bilayer of GaSe-type GaInSe2 (Se-Ga-In-Se from the bottom) on ZrSe2 in AbC BccB stacking, stacking notation starts at the bottom, capitals mark anions, common in-plane lattice imposed on the layers by rev-vdW-DF2 (remark: not checked against measurements; sensitive to the choice of valence shells) → energy relative to AbC AbbA stacking 24.08 meV per unit cell, interlayer spacing between the facing atomic planes 3.176 Å
quartz (silicon(IV) oxide) (P3₂21), Mg–S complex (Mg_Si–S_O), charge -1, spin 1/2, about C1 symmetry, nucleus: O with 2 Si at 1.61 Å, 3.04 Å from the atom with the most spin by HSE06 → principal ¹⁷O hyperfine value (smallest in size) -0.17 MHz, principal ¹⁷O hyperfine value (middle in size) -0.26 MHz, principal ¹⁷O hyperfine value (largest in size) -12.3 MHz, core-polarization part of the isotropic ¹⁷O hyperfine coupling 3.08 MHz
Nb4N3 (I4/mmm), Ti on Nb's site, the lowest of the inequivalent sites by optB86b-vdW on r²SCAN geometries (remark: not checked against measurements) → solution energy (against bulk Ti and bulk Nb) -1.16 eV
[Ce(H₂O)₈]³⁺(aq) + C₇H₃NO₄²⁻(aq) ⇌ [Ce(C₇H₃NO₄)(H₂O)₆]⁺(aq) + 2 H₂O, ligand, in any protonation state: dipicolinate by r²SCAN-D4/SMD//B3LYP-D4 with no outer waters (remark: the same calculation in ωB97M-V/SMD missed its lab check; the method's mean absolute error on like measurements is 10.1 log units; Ce's f orbital was held fixed, which can move it by several kJ/mol) → log10 of the binding constant at 25 °C 20.7
rutile germanium oxide (P4₂/mnm), substitutional N on the O site, μ_tot(q = +2) = 1 μB, μ_tot(q = +1) = 0 μB, q = +2 in a metastable atomic configuration by HSE06 (remark: one charge is never the lowest (negative U); such values missed their lab check) → effective phonon energy (charge +2, along the +2/+1 configuration coordinate) 35 meV, relaxation energy (charge +1, from the geometry of charge +2) 2.15 eV, Huang Rhys factor (charge +1, from the geometry of charge +2) 39, effective phonon energy (charge +1, along the +2/+1 configuration coordinate) 52 meV, emission width at 0 K (electron capture at charge +2) 0.66 eV
amorphous Ga-Zn-O with Ga:Zn = 5:1, Ga atom (bonded to 4 O; 3.03 Å from the defect) at an O vacancy holding one H (charge +1; as H on metal; the missing O was bonded to 3 Ga; nearest metals Ga at 1.8 Å, Ga at 1.8 Å, Ga at 2.0 Å, Zn at 2.9 Å and Ga at 3.0 Å) by r2SCAN (remark: not checked against measurements; a learned potential made the glass; without the cell's charged background, about 0.2 eV higher per unit of positive charge; with the core hole its sign may differ) → initial-state Ga 1s binding-energy shift (relative to its element's mean in the defect-free film) 0.14 eV, initial-state Ga 1s binding-energy shift (relative to the same atom without the defect) -0.01 eV
the gas-phase dissociative ionization e⁻ + NbHEt4 → NbEt4 + H⁺ + 2 e⁻ by B2GP-PLYP-D3(BJ)//ωB97X-D3(BJ) (remark: not checked against measurements) → thermochemical threshold energy at 0 K 15.92 eV
solid Re(C8H7)(CO)3 (C8H7 has SMILES C1=Cc2ccc[c-]2C1), P1̄ phase, molecular solid, 2 formula units in each primitive cell by rev-vdW-DF2 → density 2.507 g/cm³, lowest optical phonon wavenumber at Γ 25 cm-1
monoclinic zirconium oxide, substitutional Zn on the Zr site, total magnetic moment 0 μB for q = 0 and 1 μB for q = -1 by HISS (remark: one charge is never the lowest (negative U); one vibration describes it poorly; such values missed their lab check) → effective phonon energy (charge 0, along the 0/-1 configuration coordinate) 91 meV, effective phonon energy (charge -1, along the 0/-1 configuration coordinate) 30 meV
a-InGaZnO (In:Ga:Zn = 1:4:1), O atom (neighbours Ga at 1.91 Å (which has 4 O), In at 2.15 Å (6 O), In at 2.18 Å (6 O), In at 2.41 Å (6 O)), quenched, defect-free, sample ID 4, 1 eV broadening applied, energy calibrant: measured ZnO peak by r²SCAN with a full core hole (remark: not checked against measurements; a learned potential made the glass) → peak cross-section of the O K-edge absorption (1st of 2 peaks) 1.39 Mb, peak cross-section of the O K-edge absorption (2nd of 2 peaks) 1.05 Mb
cubic MgZn₇Se₈ (F4̄3m), substitutional Sb on the Mg site, chemically ordered alloy by HSE06 → distance from the Sb atom to its nearest neighbour, Se (charge 0) 2.70 Å, displacement of the Sb atom from the lattice site (charge 0) 0.87 Å
nitrogen substituting for oxygen near the interface of amorphous SiO₂ on amorphous InGaZnO₄, d = 0.8 Å from interface 1 into a-InGaZnO₄, first shell 1 Ga / 1 In / 1 Si by TASK (remark: one site in one model; a metastable level in HSE06; the glass itself may hold the carrier; includes a wider rearrangement of the stack; not converged with the cell's size; an unsure charge correction; the same calculation in HSE06 missed its lab check) → transition level above valence band of amorphous InGaZnO4 (+5/+4) 2.36 eV, transition level above valence band of amorphous InGaZnO4 (+4/+3) 0.75 eV
sapphire (aluminium oxide), Ni at an interstitial site, charge +1, spin 1/2, about Ci symmetry, nucleus: Al with 6 O at 1.84 to 1.99 Å, 3.68 Å from the atom with the most spin, mean of 2 alike by PBEsol on HSE06 geometries (remark: the isotropic part lacks core polarization) → isotropic ²⁷Al hyperfine coupling a 5.42 MHz, axial ²⁷Al hyperfine coupling b (A∥ = a + 2b) 0.73 MHz
hafnon (hafnium(IV) silicate), substitutional Zn on the Hf site, total magnetic moment 2 μB for q = +2 and 1 μB for q = +1 by HSE06 (remark: the same atoms are lower as another defect; from an extrapolated curve; such values missed their lab check) → relaxation energy (charge +2, from the geometry of charge +1) 0.86 eV, Huang Rhys factor (charge +2, from the geometry of charge +1) 23
elemental silicon-I, Ge–N complex (Ge_Si–Nᵢ), μ_tot(q = 0) = 1 μB, μ_tot(q = -1) = 0 μB, q = 0 in a metastable atomic configuration by DD-r²SCAN → mass-weighted displacement ΔQ between the charge states (0/-1) 2.05 amu^½ Å, largest displacement of an atom between the charge states (0/-1) 0.39 Å
gaseous SbOF3, name: trifluorooxoantimony by binary-encounter-Bethe (BEB) theory on Hartree-Fock orbitals with an ωB97M-V threshold (remark: this method missed its lab check) → peak total electron-impact ionization cross section 7.18 Å²
Ge(111) surface with each topmost Ge atom bonded to one H atom, etch step (*Ge)3GeH + MeOH(g) → (*Ge)3Ge(OCH3) + H2(g) (MeOH replacing H), lateral cell size: 1.25 nm² by HSE06-D3(BJ)//r²SCAN+rVV10 (remark: its k-points omit Γ, so the gap may be too wide) → lowest unoccupied level of the slab (after the step, with any gaseous product gone, relative to vacuum) -3.04 eV
amorphous HfO₂, OH-terminated at 6.7 per nm², recoil ejection of OH from the surface, entire OH fragment knocked perpendicularly away from the surface, initially held by 2 O–Hf bonds with its O atom 1.41 Å lower than the highest atom, lateral cell area 1.19 nm², 0 K by PBEsol on r²SCAN geometries (remark: not checked against measurements; a learned potential made the glass) → frozen-atom removal energy (to take neutral OH far away with every atom frozen) 6.65 eV
Be substituting for Ru in amorphous Ru₅₀Ta₅₀, mean across local environments, one per site by RPBE on r²SCAN geometries (remark: not checked against measurements; a learned potential made the glass; only 2 sites gave a value; sites were chosen for an easy hop of the host's atom) → binding energy to a neighbouring Ru vacancy (positive if they attract) -0.47 eV, barrier to hop into a neighbouring Ru vacancy 0.58 eV
Ta(110) (clean surface), ordered monolayer of the amine C12H27N (R-NH2 → RNH2*, R = dodecyl) by optB88-vdW on rev-vdW-DF2 geometries (remark: not checked against measurements; a small difference, which magnifies errors) → reaction energy per added molecule (on going from 3.72 to 4.35 per nm², negative if favourable) -1.7 eV, reaction energy per added molecule (on going from 4.35 to 5.21 per nm², negative if favourable) -2.2 eV
clean hexagonal La₂O₃(0001) surface after substitution of 0.8 O nm⁻² by 2 F each, in-plane supercell area: 1.20 nm2 by HSE06//r²SCAN+rVV10 → shift of the vacuum level from the unmodified surface (against the potential deep in the slab) 0.03 eV
P on Si's site with added H near the interface of HfO2/SiO2 on Si0.75Ge0.25(001) strained to Si, 7.3 Å into the Si0.75Ge0.25 from interface 1, the upper (001) face of Si0.75Ge0.25 against SiO2 by r2SCAN (remark: one site in one model; shallow levels aren't counted; the passivant doesn't stay bonded at the defect; its depth differs with its charge) → stable charge across the gap of Si0.75Ge0.25 0.00 e
bare θ-TaN(0001), ending in Ta, ordered monolayer of the phosphonic acid C18H39O3P (R-PO(OH)2 → RPO3H* + ½ H2, R = octadecyl), 4.48 molecules per nm², 1 per cell by optB88-vdW on rev-vdW-DF2 geometries (remark: not checked against measurements; the uncoated surface has a lower, rebuilt form) → reaction energy per molecule (from the uncoated surface and the gas, negative if favourable) -5.31 eV
bare 4H-SiC(11-20), C atom (bonded to 3 H and Si; one of 3 alike) of intact adsorbed SiMe3(NMe2), coverage 0.93 per nm² by r²SCAN on r²SCAN+rVV10 geometries (remark: at best metastable, as a reacted form is lower) → Bader charge of C (ground state) -0.76 e, Bader charge of C (with the core hole, counting its charge) -1.42 e, adsorbate's gain of Bader electrons with the core hole (which overstates the charge transfer) 0.12, range of the initial-state C 1s shifts over the like atoms (highest less lowest) 0.30 eV
adsorbate-free β-Si₃N₄(0001) surface, band of the rock of CH3 bonded to Si (the 3rd highest in wavenumber of 3 such; one mode per cell) at the reacting site after the step SiMe3(NMe2) → SiMe3* + NMe2*, slab model with a cell area of 1.5 nm² by PBEsol (remark: such values missed their lab check in r2SCAN+rVV10; the product may have lower forms) → harmonic wavenumber 719 cm-1
splitting of chemisorbed PH₃ into adsorbed PH₂ and a hydrogen adatom on Al-terminated NiAl(100) by harmonic transition-state theory on optB88-vdW//rev-vdW-DF2 (remark: the same calculation in rev-vdW-DF2 missed its lab check on barriers) → log10 of the forward rate constant in s⁻¹ (200 °C) 9.3, log10 of the forward rate constant in s⁻¹ (300 °C) 9.8, log10 of the forward rate constant in s⁻¹ (400 °C) 10.2, log10 of the backward rate constant in s⁻¹ (300 °C, per site at unit coverages) -0.8, log10 of the reaction probability per collision from the gas (300 °C) 0.0
hexagonal Ta₂AlC (P6₃/mmc), Ag diffusing by the vacancy mechanism, substituting for Al, as a complex with a vacant Al site by PBEsol on r²SCAN geometries (remark: not checked against measurements; activation energies built on it missed their lab check) → migration barrier (within the (001) plane) 0.69 eV, top of the highest hop in which the guest moves (above the lowest guest-vacancy pair) 0.62 eV
pristine (101̄0)-oriented slab of wurtzite-phase ZnO, O atom (bonded to Mo, and to Zn of the surface) of intact adsorbed MoO2Cl2, coverage 0.75 × 10¹⁴ cm⁻² by r²SCAN on r²SCAN+rVV10 geometries (remark: partly dissociated, with a bond stretched by over 18%; at best metastable, as a reacted form is lower) → Bader charge of O (ground state) -0.94 e
amorphous In-Ga oxide (In:Ga = 1:1), In atom (bonded to 6 O; 3.54 Å from the defect) at an O vacancy holding two H (charge +2; as one H on metal and a hydroxyl; the missing O was bonded to 2 In and 1 Ga; nearest metals Ga at 1.8 Å, In at 2.3 Å, In at 2.9 Å, In at 3.7 Å and Ga at 3.7 Å) by r2SCAN (remark: not checked against measurements; a learned potential made the glass; without the cell's charged background, about 0.2 eV higher per unit of positive charge; with the core hole its sign may differ) → initial-state In 1s binding-energy shift (relative to its element's mean in the defect-free film) 0.24 eV, initial-state In 1s binding-energy shift (relative to the same atom without the defect) 0.03 eV
reaction Ru(cod)(CO)3* → Ru(CO)3* + cod* on Ru(0001) precovered with 7.5 O per nm², 1.59 nm² cell, cod: 1,5-cyclooctadiene by harmonic transition-state theory on optB88-vdW//rev-vdW-DF2 (remark: the same calculation in rev-vdW-DF2 missed its lab check on clean surfaces' barriers; the barrier may be far too high, as the path may not begin at the reactant's lowest pose; only an estimate, as no saddle converged; may be too fast, as any rise to the separated fragments isn't counted) → log10 of the reaction probability per collision from the gas (300 °C, if the layer doesn't block it) 0.0
a single Mn adatom on Ag(110) by transition-state theory on RPBE with r²SCAN+rVV10's prefactor (remark: the same calculation in r2SCAN+rVV10 missed its lab check on barriers) → rate per path of hopping in the easiest direction (25 °C) 4.1e+09 s⁻¹, rate per path of hopping in the easiest direction (100 °C) 1.4e+10 s⁻¹, rate per path of hopping in the easiest direction (250 °C) 5.7e+10 s⁻¹
NH₂/H-terminated GaN(101̄0) (one NH₂ on each surface Ga, one H on each surface N), gain peak (mostly the scissor of NH2 bonded to Ga) in the infrared difference spectrum (after less before, reacting groups only, field normal to the surface, 20 cm-1 line width) of the step N-H* + HfCl4 → N-HfCl3* + HCl, slab model with a cell area of 1.0 nm² by r²SCAN+rVV10 (remark: not checked against measurements; the product may have lower forms) → infrared intensity gained (per cell, as that of one line of the same height) 3.8 km/mol